Simulation summary

amorphous SiO2 with 4.1 OH per nm², reaction [CHO2]* + MoO2Cl2 → Cl* + [CHO2]MoO2Cl at a full inhibitor layer of HCOOH (bound by HCOOH + OH* → CHO2* + H2O; 4.1 per nm²), less one molecule per cell,, 1.45 nm² cell, gas at 10 Pa by transition-state theory on ωB97M-V//r2SCAN+rVV10 (remark: not checked against measurements; one patch of a glass that a learned potential made; the slab has a lower form; with estimated vibrations) -> log10 of the net rate per site in s⁻¹, ignoring competing reactions (250 °C) -6.9, log10 of the net rate per site in s⁻¹, ignoring competing reactions (400 °C) -5.5, log10 of the net rate per site in s⁻¹, ignoring competing reactions (550 °C) -4.7